DFT results

formula; space group; case; functional; result
Ba7Bi3O2; No. 139; -; r2SCAN+rVV10; product of resistivity and electron mean free path along the least favourable axis 127 ×10⁻¹⁶ Ω m²
Na4Np3ZrS8; No. 166; 237Np Mössbauer effect; DFT-r2SCAN; Np Mössbauer isomer shift with respect to NpAl2 20 mm/s